[PET-MAD scaled to r2SCAN, in a cluster expansion on structures that the potential relaxed and DFT didn't] cadmium thioindate (Fd-3m), pair: Cd In: critical temperature for disordering from a machine-learned interatomic potential's cluster expansion, scaled to density functional theory = 1840 K, antisite defect fraction xAS(1000 K) from a DFT-scaled MLFF cluster expansion = 5.6 %, DFT-scaled ordering energy (ML potential cluster expansion) = 47 meV/atom
[PET-OMATPES scaled to r2SCAN, in a cluster expansion on structures that the potential relaxed and DFT didn't] tetrataenite (FeNi), pair: Fe Ni: critical temperature for disordering from a machine-learned interatomic potential's cluster expansion, scaled to density functional theory = 1060 K, complete disordering temperature (MLIP-based cluster expansion, scaled to DFT) = 1080 K, antisite defect fraction xAS(1000 K) from a DFT-scaled MLFF cluster expansion = 13.4 %, DFT-scaled ordering energy (ML potential cluster expansion) = 64 meV/atom
[PET-MAD scaled to r2SCAN, in a cluster expansion on structures that the potential relaxed and DFT didn't] RhSbAs (P2₁/c), pair: As Sb: critical temperature for disordering from a machine-learned interatomic potential's cluster expansion, scaled to density functional theory = 1610 K, antisite defect fraction xAS(1000 K) from a DFT-scaled MLFF cluster expansion = 4.7 %, DFT-scaled ordering energy (ML potential cluster expansion) = 70 meV/atom
[PET-MAD scaled to r2SCAN+rVV10, in a cluster expansion on structures that the potential relaxed and DFT didn't] silver mercury indium telluride (Ag₃Hg₂In₃Te₈) (P-4), pair: Ag Hg: critical temperature for disordering from a machine-learned interatomic potential's cluster expansion, scaled to density functional theory = 850 K, antisite defect fraction xAS(1000 K) from a DFT-scaled MLFF cluster expansion = 27.4 %, DFT-scaled ordering energy (ML potential cluster expansion) = 20 meV/atom